Simulation summary

Compound & Symmetry & Functional & Bandwidth of hyperbolic dispersion [eV] & CIELAB chroma & CIELAB L* & CIELAB red–green component & Colour coordinate b* & Minimum plasma frequency over polarization directions [eV] \\
\hline
TmMg$_{3}$Au$_{2}$ & Pmc2$_{1}$ & r2SCAN & 0.00 & 0.3 & 86 & 0.00 & 0.0 & 3.62 \\
Ho$_{4}$GaSe$_{3}$ & I4/mmm & r2SCAN+rVV10 & 0.00 & 7 & 68 & 3 & 6 & 3.01 \\
protactinium diphosphide & P4/nmm & r2SCAN+rVV10 & 0.10 & 3 & 78 & -1 & -2 & 1.76 \\
CaNiIn2 & Cmcm & r2SCAN+rVV10 & 0.00 & 3 & 76 & -1 & -3 & 3.73 \\
Zr$_{5}$Si$_{3}$N & P6$_{3}$/mcm & r2SCAN & 0.00 & 1 & 75 & 1 & 0.0 & 2.21 \\
ordered VW$_{0.5}$Mo$_{0.5}$ & F$\bar{4}$3m & r2SCAN & 0.00 & 3 & 80.8 & -1 & 3 & 7.23 \\
HoSe$_{2}$ & P4/nmm & r2SCAN+rVV10 & 1.76 & 30 & 64 & 15 & 25 & 0.26 \\
Co3Ni & P63/mmc & r2SCAN & 0.00 & 2 & 87 & -1 & 2 & 6.29 \\